Computed values

crystal & system & theory & remark & H-H distance in the transition state (breaking bond) [Å] & magnitude of the transition state's imaginary frequency (rigid slab) [cm-1] & net Bader charge on the adsorbate in the transition state [e] & zero-point correction to the forward barrier [eV] \\
\hline
the reaction H2* → 2 H* on Al/Ni-terminated NiAl(110) precovered with 8.5 CH3 per nm² & 0.94 nm² cell & rev-vdW-DF2 & DFT didn't follow the whole path & 0.78 & 361 & -0.03 & 0.06 \\